Simulation summary

We ran LDA on r2SCAN+rVV10 geometries on a vacuum-separated ZrO2 (112) slab containing 8 cation planes and constructed from the tetragonal structure (space group P42/nmc) (indexed with a = 3.6 Å, b = 3.6 Å, c = 5.2 Å, coverage of 5 H2O per 37 Å² on each surface) (remark: the same calculation in r2SCAN+rVV10 missed its lab check; the bare film is only metastable; it may have no barrier to the lower form; only metastable) and found that its ΔE per adsorbed H2O with respect to the clean film (negative when adsorption is favored) is -1.490 eV.
We ran LDA on r2SCAN+rVV10 geometries on a Pca2_1 Hf0.5Zr0.5O2 (011) slab in vacuum (8 cation layers) (4 H2O adsorbed per side and 1 H⁺ moved to the negative side from the positive side for every 37 Å², alternately stacked Hf and Zr planes, polar direction parallel to c) (remark: not checked against measurements; the bare film is only metastable) and found that its H2O adsorption energy per cell relative to the bare film (negative = favorable) is -13.561 eV.